crystal & space group & system & method & remark & result \\
\hline
amorphous SiO2 with 4.1 OH per nm² & - & reaction O-H* + WF6 → O-WF5* + HF (first ligand exchange), 1.45 nm² cell & transition-state theory on r2SCAN+rVV10 & this method missed its lab check on barriers; one patch of a glass that a learned potential made; the products lie above the transition state & log10 of the rate constant (s⁻¹) for reaction from the adsorbed state at 300 °C 7.0; log10 of the rate constant (s⁻¹) for reaction from the adsorbed state at 400 °C 7.7 \\
a free-standing (110) film of 6 cation layers cut from tetragonal (P42/nmc) HfO2 & - & indexed on a 3.6 × 3.6 × 5.2 Å cell, bare, held to its symmetry & r2SCAN+rVV10 & not checked against measurements; keeps its phase only while its symmetry is held; the k-mesh can miss a band edge & bulk-referenced electron affinity (average of the two surfaces) 3.13 eV \\
sulfur diffusion along the Σ5 (210)[001] symmetric tilt grain boundary in fcc copper & - & - & r2SCAN & this method missed its lab check & [001] diffusion activation energy, migration plus any defect formation 0.82 eV; [1-20] diffusion activation energy, migration plus any defect formation 1.26 eV; activation energy in the easiest direction minus the bulk value -0.65 eV; Ea,gb(min) − Ea,bulk + ΔE_seg -1.81 eV \\
amorphous InZnO_x (In/Zn = 1/2) & - & O atom (bonded to 3 In and 2 Zn; 3.44 Å from the defect) at interstitial H (charge +1; as a hydroxyl; nearest metals Zn at 2.3 Å, Zn at 2.4 Å, In at 2.4 Å, Zn at 2.4 Å and In at 2.8 Å) & HSE06 on r2SCAN geometries & such values missed their lab check; a learned potential made the glass & ¹⁷O QCC (C_Q) 2.29 MHz \\
gas-phase DI channel e⁻ + CuCl(PH3) → 2e⁻ + Cu(PH3)⁺ + Cl & - & - & PBE0-D3(BJ)//ωB97X-D3(BJ) & not checked against measurements & thermodynamic threshold energy at 0 K 10.78 eV \\
GaInZnO4 & #160 & point defect As_{In}, ordered supercell, charge state 0, isotropic average & HSE06 (partly with r2SCAN force constants) + T-matrix and Boltzmann transport & the same calculation in r2SCAN missed its lab check; the real, disordered material conducts heat much less well & phonon thermal conductivity at 300 K and a defect density of 1 × 10¹⁷ cm⁻³ 25.4 W m-1 K-1; lattice thermal conductivity at 300 K for a defect concentration of 1 × 10¹⁸ cm⁻³ 25.3 W m-1 K-1; κL at 300 K with 1 × 10¹⁹ defects/cm³ 24.7 W m-1 K-1; lattice thermal conductivity at 300 K for a defect concentration of 1 × 10²⁰ cm⁻³ 21.3 W m-1 K-1; kL (300 K, defect conc. 1e21 cm⁻³) 13.3 W m-1 K-1 \\
clean (110) facet of Mo & - & inhibitor layer of (dimethylamino)trimethylsilane (bound by SiMe3(NMe2) → SiC5H14N* + ½ H2), 1.54 nm² periodic slab model & rev-vdW-DF2//r2SCAN+rVV10 & r2SCAN+rVV10 missed its lab check on layers' densities and losses & saturation coverage, until sites run out or further molecules gain over 1.1 eV less than the first 2.0 molecules per nm² \\
otherwise clean (2×1)-Si(001) with a lone P atom right below the active site & - & reaction SiH2* → SiH* + H* (decomposition of an adsorbed fragment; the group's H moves to a surface Si atom that is two bonds from its site) bridging the two atoms of one dimer (Si and Si), 2.36 nm² simulation cell & transition-state theory on rev-vdW-DF2//r2SCAN+rVV10 & r2SCAN+rVV10 missed its lab check on barriers & log10 k (k in s⁻¹) at 400 °C 8.8; log10 k (k in s⁻¹) at 600 °C 9.8; log10 k (k in s⁻¹) at 800 °C 10.4; log10 k (k in s⁻¹) at 1000 °C 10.8 \\
wurtzite Ga0.75Sc0.25N with Y on 12.5% of the cation sites & - & stress-free, one quasi-random Ga30Sc12Y6N48 cell & r2SCAN+rVV10 & this method missed its lab check & εxx^∞ (x ⊥ c) 5.89; electronic dielectric constant along [0001] 6.05 \\
amorphous mixed oxide of indium, gallium and zinc in the atomic proportions 1:1:4 & - & O atom (bonded to 1 In and 3 Zn at 1.97 to 2.19 Å) (the lower in coupling of 2 such), melt-quench model no. 2, without defects & r2SCAN & such values missed their lab check; a learned potential made the glass & ¹⁷O QCC (C_Q) -2.70 MHz; ηQ 0.50 \\
Pb(H2O)6²⁺ + F⁻ = PbF(H2O)3⁺ + 3 H2O (aqueous) & - & - & DLPNO-CCSD(T)/CBS//B3LYP-D4 plus ωB97M-V/SMD solvation with no outer waters & the same calculation in ωB97M-V/SMD missed its lab check; the method's mean absolute error on like measurements is 9.5 log units & base-10 logarithm of the binding constant K at 25 °C 19.9 \\
F adatom layer on CoSi2(110) terminated by both Co and Si atoms & - & periodic surface cell of 1.21 square nanometres & rev-vdW-DF2 & lies above a mixture of thinner and denser layers in rev-vdW-DF2 & WF at 4.9 per nm² 5.92 eV; average Bader charge per adsorbate at a coverage of 4.9 nm⁻² -0.85 e \\
amorphous mixed oxide of indium, gallium and zinc in the atomic proportions 5:1:3 & - & In atom (with a share of the trapped electrons; neighbours O at 2.15, 2.18, 2.18 and 2.23 Å; nearest metal Ga at 2.99 Å; 2.12 Å from the defect) at an O vacancy (charge 0; the missing O was bonded to 2 In, 1 Ga and 1 Zn; nearest metals Ga at 1.8 Å, In at 2.1 Å, In at 2.1 Å, Zn at 2.5 Å and Ga at 3.5 Å) & r2SCAN & a learned potential made the glass & s-electron gain inside the atomic sphere vs. the same atom with no defect 0.09 \\
InP & - & point defect Be_{In}, [defect] = 1×10²⁰ cm⁻³, q = -1, ignoring scattering from mobile carriers & r2SCAN + T-matrix and Boltzmann transport & this method missed its lab check on dopants that give free carriers; the defect's scattering is probably a little low & reduction in lattice thermal conductivity at 300 K 53 %; 1/κ_defective − 1/κ_pristine at 300 K 18 m K/kW \\
monocation [Sn(NH3)(OH)(H2O)3]⁺ in water solution & - & roughly square pyramidal, singlet & B3LYP-D4/C-PCM with no outer waters & - & harmonic frequency of the highest-energy normal mode 3842 cm^-1 \\
2-atom Mo cluster on the clean buckled-dimer Si(100)-p(2×2) surface & - & - & r2SCAN+rVV10 & this method missed its lab check; reactions weren't searched for, so a lower one may exist & energy of a surface-bond-breaking form relative to the ground-state intact form -0.26 eV \\
4H-SiC & #186 & point defect C_{Si}, lowest-energy structure taken separately for each charge & DD-r2SCAN & not checked against measurements & relaxation volume of the defect with charge 0 -9.8 Å^3; dE_f/dε for biaxial strain in the (001) plane, tension positive, q = 0 262 meV/%; strain coefficient of the formation energy for uniaxial stress along [100], tension positive, charge state q = 0 105 meV/% \\
thermal atomic layer deposition of Ru on Ru(10-15) from Ru(dmbd)(CO)3 and HCOOH, with the metal precursor dosed first & - & doses: 10 Pa for 2 s then 100 Pa for 10 s, with 5 s purges, dmbd: 2,3-dimethylbutadiene & a mean-field microkinetic model on rev-vdW-DF2 (worse than guessing on published processes) & this model missed its lab check; every site acts as a step edge in the model; the model has no sink for the precursor's carbon, so any that stays limits growth; self-limited growth & net Ru gain per ALD cycle at a substrate temperature of 400 °C 3.8 atoms/nm² \\
clean Co(0001) single-crystal surface & - & ordered monolayer of the phosphonic acid C12H27O3P (R-PO(OH)2 → RPO3* + H2, R = dodecyl), 4.76 molecules per square nanometre, with 1 in the computational cell & r2SCAN+rVV10 on rev-vdW-DF2 geometries & not checked against measurements & per-molecule reaction energy ΔEr (from the uncoated surface and gaseous reactant, ΔEr < 0 favorable) -2.88 eV; work function of the bare surface 5.09 eV \\
AlAs & - & point defect H_{As}, 1×10²⁰ cm⁻³ defects in the +2 charge state, H displaced from the lattice site on relaxation, without phonon–carrier scattering & HSE06 (partly with r2SCAN force constants) + T-matrix and Boltzmann transport & the same calculation in r2SCAN missed its lab check on dopants that give free carriers; the defect's scattering is probably a little low & reduction in lattice thermal conductivity at 300 K 75 %; 1/κ_defective − 1/κ_pristine at 300 K 30 m K/kW \\
amorphous ZrO2 between TiN(001) electrodes with 5.2 more O per nm² & - & Zr atom (bonded to 7 O at 2.05 to 2.29 Å; 3.6 Å into the amorphous ZrO2 from the electrode's outer plane) in a stack & PBEsol ΔSCF on r2SCAN geometries & atoms' shifts narrowly missed their lab check; one small model of the interface; the oxide's binding energies are probably too high & shift in Zr 3d core-electron binding energy (CEBE) on going from ZrF4 gas (vacuum-level zero) to the solid (Fermi-level zero) -9.33 eV \\
single Ti adatom on bare wurtzite ZnO(10-10) & - & adsorbate–surface reactions permitted & PBEsol & the same calculation in r2SCAN+rVV10 missed its lab check; it reacts with the surface, and a lower structure may well be missing & energy required to remove the adatom from the surface to vacuum as a free atom 7.59 eV \\
gas-phase dissociation Ru(C4H6)⁻ → Ru⁻ + 1,3-C4H6 & - & ligand: butadiene & ωB97M-V//ωB97X-D3(BJ) & not checked against measurements; an atom's spin-orbit lowering may be too small & energy change on dissociation at 0 K 1.61 eV \\
InN & - & point defect C_{In}, μi = μi(pure element) for every species & rev-vdW-DF2 with HSE06 band edges & an unsure finite-size correction; not checked against measurements & defect formation energy with EF halfway between the VBM and CBM 2.23 eV; preferred defect charge q with the electron chemical potential at mid-gap 1 e \\